Q: What does r2SCAN+U shifted to the HSE06 gap give for MnW3(PO4)6 [R3]?
A: The calculated blueshift of the absorption onset from the bandgap is 0.08 eV, the direct absorption onset at α = 10 μm⁻¹ is 1.41 eV, the α at 589 nm (direct transitions only) is 9.3 per μm and the theoretical maximum power conversion efficiency of a 0.5 μm thick solar cell from direct absorption is 29.5 %.

Task: estimate the r2SCAN+U shifted to the HSE06 gap result for CuMn2Fe3(PO4)6 [#1].
Answer: calculated blueshift of the absorption onset from the bandgap 0.09 eV, direct absorption onset at α = 10 μm⁻¹ 2.11 eV, α at 589 nm (direct transitions only) 9.5 per μm and theoretical maximum power conversion efficiency of a 0.5 μm thick solar cell from direct absorption 28.4 %